the reaction HCHO* → HCO* + H* on Ru(0001) precovered with 1.3 cod per nm², 1.59 nm² cell, cod: 1,5-cyclooctadiene by harmonic transition-state theory on RPBE//rev-vdW-DF2 => log10 of the forward rate constant in s⁻¹ at 200 °C 12.4, log10 of the forward rate constant in s⁻¹ at 300 °C 12.6, log10 of the forward rate constant in s⁻¹ at 400 °C 12.7, log10 of the backward rate constant in site⁻¹ s⁻¹ at 300 °C and unit coverages 8.2